Computed values

## TiWO5 (space group Amm2), +6.75% shear strain between [100] and [010]
DFT-PBEsol results
mean nearest-neighbour distance: 1.884 angstrom
shortest bond length from W to its first coordination sphere: 1.815 angstrom
longest W–neighbour distance in the first coordination sphere: 2.000 angstrom

## GeTe, sheet
DFT-PBEsol results
mean nearest-neighbour distance: 2.701 angstrom
vertical height h between the lowest and highest atoms: 3.036 angstrom
cell length a: 4.176 angstrom
lattice parameter b: 4.245 angstrom
Te-site bond length averaged over the 3 nearest neighbours: 2.808 angstrom

## Hf2NbTiO8 (space group P-42m), +1.6% uniaxial strain along [001], other dimensions held
DFT-PBE results
mean nearest-neighbour distance: 1.983 angstrom
shortest bond length from Nb to its first coordination sphere: 2.028 angstrom
longest Nb–neighbour distance in the first coordination sphere: 2.028 angstrom

## Pb9TiO11 (space group P4), (001) in-plane biaxial strain of -2.25%, no out-of-plane cell relaxation
PBE+D3(BJ) results
mean nearest-neighbour distance: 2.191 angstrom
shortest bond length from Pb to its first coordination sphere: 2.295 angstrom
longest Pb–neighbour distance in the first coordination sphere: 2.412 angstrom

## ordered Zr0.5Ti0.5N (space group R-3m), (0001) in-plane biaxial strain of +1.6%, no out-of-plane cell relaxation
DFT-PBE results
mean nearest-neighbour distance: 2.228 angstrom
shortest bond length from Zr to its first coordination sphere: 2.282 angstrom
longest Zr–neighbour distance in the first coordination sphere: 2.291 angstrom

## ZrTiSn2S8, sheet, -3% biaxial strain in its plane
DFT-PBE results
mean nearest-neighbour distance: 2.490 angstrom
vertical height h between the lowest and highest atoms: 3.073 angstrom
shortest bond length from S to its first coordination sphere: 2.441 angstrom
longest S–neighbour distance in the first coordination sphere: 2.606 angstrom

## LaY2LuO6 (space group Pm), [001], [010] shear strain component = +2.25%
DFT-PBEsol results
mean nearest-neighbour distance: 2.246 angstrom
shortest bond length from La to its first coordination sphere: 2.295 angstrom
longest La–neighbour distance in the first coordination sphere: 2.745 angstrom

## SnPtS4 (space group C2/m), (100) in-plane biaxial strain of +2%, no out-of-plane cell relaxation
PBE+D3(BJ) results
mean nearest-neighbour distance: 2.441 angstrom
shortest bond length from S to its first coordination sphere: 2.402 angstrom
longest S–neighbour distance in the first coordination sphere: 2.605 angstrom